Simulation summary

Calculations on CH3 on Ir(111) with 7.8 preadsorbed Cl atoms per nm² (slab cell with a surface area of 1.03 nm²) with rev-vdW-DF2 (remark: the layer rearranges into a higher form than its reference, and a lower one may exist; the search may have missed a lower arrangement of the layer) yield an adsorbate net charge from Bader charge analysis of -0.05 e, a change in surface work function after adsorption of -0.13 eV and a wavenumber of the stiffest harmonic adsorbate mode of 3060 cm-1.
Calculations on a Si2H6 adsorbate on Si-terminated Mo3Si(110) bearing 5.9 I atoms nm⁻² (slab cell with a surface area of 1.35 nm²) with rev-vdW-DF2 (remark: it may split as it lands) yield an adsorbate net charge from Bader charge analysis of -0.02 e, a change in surface work function after adsorption of 0.02 eV and a wavenumber of the stiffest harmonic adsorbate mode of 2159 cm-1.
With rev-vdW-DF2, we obtain for SiH3 adsorbed on Ru(0001) precovered with 5.9 Cl per nm² (1.02 nm² cell) an adsorbate net charge from Bader charge analysis of 0.36 e, a change in surface work function after adsorption of 0.03 eV and a wavenumber of the stiffest harmonic adsorbate mode of 2164 cm-1.
Calculations on W(cyclo[CCHCHCHCHCH]) adsorbed on W(110) with rev-vdW-DF2 (remark: an adsorbate's ring lies on the surface, and has nearly left its metal) yield an adsorbate net charge from Bader charge analysis of -1.19 e, a ΔΦ upon adsorption (1 adsorbate per 1.14 nm²) of -0.83 eV and a wavenumber of the stiffest harmonic adsorbate mode of 3069 cm-1.
Calculations on HfCp(NMe2)3 adsorbed on bare β-Mo2N(001) (non-dissociative adsorption, θ = 0.69 nm⁻²) with r2SCAN+rVV10 (remark: partly dissociated, with a bond stretched by over 18%; the surface is metastable, as it has a lower form) yield a Q_Bader(adsorbate), net of -1.10 e and a Φ(with adsorbate) − Φ(without adsorbate) of -0.71 eV.
With rev-vdW-DF2, we obtain for Si(CH3)(CHCH2) adsorbed on Al/Cu-terminated θ-CuAl2(101) (remark: the surface itself rearranges) an adsorbate net charge from Bader charge analysis of -1.50 e, a ΔΦ upon adsorption (1 adsorbate per 1.41 nm²) of -0.36 eV and a wavenumber of the stiffest harmonic adsorbate mode of 3025 cm-1.
Calculations on atomic N adsorbed on amorphous Si2N2O with 1.7 NH2, 3.4 OH and 3.4 NH per nm² (coverage of 0.85 × 10¹⁴ cm⁻²) with r2SCAN+rVV10 (remark: one small patch, and a learned potential made the glass; the surface is metastable, as it has a lower form; a bond of the surface opens) yield a Q_Bader(adsorbate), net of -0.94 e, a ΔE_vac on adsorption of 0.14 eV and an unsigned net spin moment of the adsorbate by Hirshfeld population analysis of 0.57 Bohr magnetons.
With rev-vdW-DF2, we obtain for COOH adsorbed on the (131) surface of C54-phase TiSi2 with mixed Si/Ti termination (lattice parameters a < b < c) an adsorbate net charge from Bader charge analysis of -1.36 e, a ΔΦ upon adsorption (1 adsorbate per 1.11 nm²) of -0.02 eV and a wavenumber of the stiffest harmonic adsorbate mode of 3464 cm-1.
With rev-vdW-DF2, we obtain for SiH3SiH2SiH2 adsorbed on Si-terminated MnP-type RhSi(011) (axes b < a < c) precovered with 4.4 PF3 per nm² (slab cell with a surface area of 1.58 nm²) an adsorbate net charge from Bader charge analysis of 0.02 e, a change in surface work function after adsorption of -0.37 eV and a wavenumber of the stiffest harmonic adsorbate mode of 2186 cm-1.
With rev-vdW-DF2, we obtain for SiH2CH3/NiSi2(111) (Si termination, PF3 precoverage 1.7 nm⁻²) (slab cell with a surface area of 1.15 nm²) (remark: an adsorbed state may be short-lived) an adsorbate net charge from Bader charge analysis of 0.13 e, a change in surface work function after adsorption of -0.04 eV and a wavenumber of the stiffest harmonic adsorbate mode of 3014 cm-1.
Calculations on CH3C adsorbed on Al/Ru-terminated RuAl(110) with rev-vdW-DF2 yield an adsorbate net charge from Bader charge analysis of -0.59 e, a ΔΦ upon adsorption (1 adsorbate per 1.01 nm²) of -0.38 eV and a wavenumber of the stiffest harmonic adsorbate mode of 2984 cm-1.
Calculations on Si2Cl6/GaAs(110), clean surface (non-dissociative adsorption, θ = 0.74 nm⁻²) with r2SCAN+rVV10 (remark: at best metastable, as a reacted form is lower in r2SCAN+rVV10) yield a Q_Bader(adsorbate), net of -0.07 e and a ΔE_vac on adsorption of -0.18 eV.